formula	case	functional	remark	result
Ru replacing one Si atom in the outermost atomic layer of the Si-terminated (112) surface of tetragonal MoSi₂	optimized geometry has Ru off its nominal site	r2SCAN+rVV10 on rescaled rev-vdW-DF2 geometries	the same calculation in rev-vdW-DF2 missed its lab check on pure metals	reaction energy ΔE for host + Ru(s) → Ru-substituted host + Si(s) 1.44 eV; E_segr from a like site at 4.4 Å depth to this site (negative if exothermic) -1.27 eV
substitutional Ta at the Ni site 3.8 Å below the Si-terminated NiSi₂(111) surface	-	r2SCAN+rVV10 on rescaled rev-vdW-DF2 geometries	the same calculation in rev-vdW-DF2 missed its lab check on pure metals; a whole plane shifted sideways, so it may depend on the slab's size	incorporation energy of Ta in place of Ni with respect to crystalline Ta and ferromagnetic crystalline Ni 3.14 eV
single In impurity on a subsurface Ni site 4.0 Å deep in ferromagnetic Ni(111)	-	RPBE on rescaled rev-vdW-DF2 geometries	the same calculation in rev-vdW-DF2 missed its lab check on pure metals	substitution energy of In for Ni (In referenced to gas-phase InH₃ minus 3/2 H₂, Ni to ferromagnetic bulk Ni) -1.28 eV
Mg in place of one W atom 2.2 Å below the W(110) surface	-	BEEF-vdW on rescaled rev-vdW-DF2 geometries	the same calculation in rev-vdW-DF2 missed its lab check on pure metals	reaction energy ΔE for host + Mg(s) → Mg-substituted host + W(s) 1.35 eV; E_segr from a like site at 4.4 Å depth to this site (negative if exothermic) 0.09 eV